Computed values

## HfS3, sheet, +2.4% biaxial strain in its plane
DFT-PBE results
E_vac − E_CBM: 4.87 eV

## tin(II) iodide, nanosheet
PBE0@PBE results
E_vac − E_CBM: 3.40 eV

## Mo4S6TeSe, nanosheet, biaxial strain ε∥ = +3%
DFT-PBEsol results
remark: doubtful
E_vac − E_CBM: 4.81 eV

## WS2, sheet, -0.5% biaxial strain in its plane
DFT-PBEsol results
E_vac − E_CBM: 3.69 eV

## molybdenum trioxide, nanosheet, biaxial strain ε∥ = +2.4%
revTPSS results
E_vac − E_CBM: 6.34 eV

## AgBiCl4, nanosheet, uniaxial strain εxx = +2%, x ∥ shortest lattice vector
DFT-PBE results
E_vac − E_CBM: 4.96 eV

## WMoTe4, nanosheet, biaxial strain ε∥ = -0.8%
DFT-HSE06 results
E_vac − E_CBM: 3.46 eV

## As2SeS2, nanosheet, biaxial strain ε∥ = +1%
DFT-HSE06 results
E_vac − E_CBM: 3.44 eV